Simulation summary

We ran r2SCAN+rVV10 on the 180° domain wall on (21-30) in wurtzite ZnS (an IDB* with a kink every 2½ cells, whose step moves those kinks) (remark: this method missed its lab check) and found that its expansion across the wall is 9 pm.
We ran r2SCAN+rVV10 on the (11-20) 180° domain wall in wurtzite CuBr (armchair IDB, -3% biaxial strain in the c-plane) (remark: this method missed its lab check) and found that its expansion across the wall is -8 pm.
When the (11-20) 180° domain wall in wurtzite SiC (armchair IDB, -4% biaxial strain in the c-plane) is calculated with r2SCAN+rVV10 (remark: this method missed its lab check), the expansion across the wall is 2 pm.
When the (21-30) 180° domain wall in wurtzite ZnO (IDB*-type boundary kinked every 2½ cells, advancing by displacement of its kinks, biaxially strained by -1% in the plane normal to the polar axis) is calculated with r2SCAN+rVV10 (remark: this method missed its lab check), the expansion across the wall is 8 pm.